Calculated properties

| compound | case | theory | remark | harmonic wavenumber of the band's lowest mode [cm-1] | harmonic wavenumber of the band's highest mode [cm-1] |
|---|---|---|---|---|---|
| Q³ α-cristobalite SiO₂(101) surface (4.9 SiOH nm⁻²) | band of the rock of CH3 bonded to N (the 3rd highest in wavenumber of 3 such; 4 modes per cell) at the reacting site after the step O-H* + HfCp(NMe2)3 → O-Hf(C5H5)(NMe2)2* + HNMe2, cell covering 1.6 square nanometres | r2SCAN+rVV10 | such values missed their lab check in r2SCAN+rVV10; the product may have lower forms | 1071 | 1105 |